First-principles data

We ran r2SCAN meta-GGA on the CaMg2N2 (0001) surface in P-3m1 and found that its E_vac − E_VBM is 3.2 eV.
We ran r2SCAN+rVV10 on the Li4Ca3Si2N6 (20-1) surface in C2/m and found that its E_vac − E_VBM is 3.2 eV.
When the Mg25Al2O28 (10-14) surface in R-3m is calculated with r2SCAN meta-GGA, the E_vac − E_VBM is 4.6 eV.
When the sulvanite-type Cu3TaTe4 (100) surface is calculated with r2SCAN meta-GGA, the E_vac − E_VBM is 4.5 eV.
When the (100) surface of Se2S in C2 is calculated with r2SCAN meta-GGA, the E_vac − E_VBM is 5.5 eV.
We ran r2SCAN+rVV10 on the SrCaS2 (110) surface in P4/mmm and found that its E_vac − E_VBM is 4.8 eV.
When the (100) surface of CuNiO2 in C2/m is calculated with r2SCAN meta-GGA, the E_vac − E_VBM is 5.0 eV.
We ran r2SCAN meta-GGA on the Y3BiS6 (111) surface in Ia-3 and found that its E_vac − E_VBM is 5.8 eV.
We ran r2SCAN meta-GGA on the Ba3ZnTa2O9 (10-12) surface in P-3m1 and found that its E_vac − E_VBM is 5.8 eV.
When the LiCa6Mg4ScS12 (10-2) surface in C2 is calculated with r2SCAN+rVV10, the E_vac − E_VBM is 5.3 eV.
When the LiMoIn26P26 (110) surface in F-43m is calculated with r2SCAN+rVV10, the E_vac − E_VBM is 5.2 eV.
We ran r2SCAN meta-GGA on the HgAl2O4 (100) surface in Fd-3m and found that its E_vac − E_VBM is 5.7 eV.
We ran r2SCAN meta-GGA on the MgCoAlO4 (110) surface in P4_122 (non-spin-polarized) and found that its E_vac − E_VBM is 5.2 eV.
We ran r2SCAN meta-GGA on the (10-14) surface of KTlO2 in R-3m and found that its E_vac − E_VBM is 4.6 eV.
We ran r2SCAN meta-GGA on the KNaLa2V2O8 (001) surface in P2_1/m and found that its E_vac − E_VBM is 2.0 eV.
We ran r2SCAN+rVV10 on the ZnSn2Se5 (001) surface in P-1 and found that its E_vac − E_VBM is 6.1 eV.
We ran r2SCAN meta-GGA on the (001) surface of scheelite-type BaMoO4 in I41/a and found that its E_vac − E_VBM is 7.1 eV.
We ran r2SCAN+U+rVV10 on the Fe2Cr3O12 (01-12) surface in R-3 and found that its E_vac − E_VBM is 8.4 eV.
When the (010) surface of HgCd2Te3 in Cc is calculated with r2SCAN+rVV10, the E_vac − E_VBM is 5.4 eV.
When the BaSi2O2N2 (010) surface in P2_1/c is calculated with r2SCAN meta-GGA, the E_vac − E_VBM is 2.8 eV.
When the BiMg2VO6 (301) surface in Pnma is calculated with r2SCAN meta-GGA, the E_vac − E_VBM is 5.7 eV.
We ran r2SCAN+U on the Tl2Ti5O11 (100) surface in P2_1/m and found that its E_vac − E_VBM is 6.2 eV.
When the PbCd2Br6 (0001) surface in R-3m is calculated with r2SCAN+rVV10, the E_vac − E_VBM is 7.0 eV.
We ran r2SCAN+rVV10 on the Cs4Mg3F10 (001) surface in I4/mmm and found that its E_vac − E_VBM is 5.9 eV.
When the (011) surface of ScSeS in P-1 is calculated with r2SCAN meta-GGA, the E_vac − E_VBM is 6.2 eV.
When the Al2S3 (11-20) surface in R3m is calculated with r2SCAN+rVV10, the E_vac − E_VBM is 6.7 eV.
We ran r2SCAN+rVV10 on the Al4GeSb2Te (102) surface in I-42m and found that its E_vac − E_VBM is 5.1 eV.
We ran r2SCAN meta-GGA on the Mg3Ga2SnO8 (001) surface in P2/m and found that its E_vac − E_VBM is 7.2 eV.
We ran r2SCAN+rVV10 on the (100) surface of BiHgO2Cl in P21/m and found that its E_vac − E_VBM is 6.8 eV.
When the (110) surface of TlHoW2O8 in C2/c is calculated with r2SCAN meta-GGA (remark: 4f levels left out), the E_vac − E_VBM is 6.6 eV.
When the SnSi2O5 (010) surface in P2_1/c is calculated with r2SCAN meta-GGA, the E_vac − E_VBM is 5.3 eV.
We ran r2SCAN meta-GGA on the (110) surface of TiGe2O6 in Pbcn and found that its E_vac − E_VBM is 7.5 eV.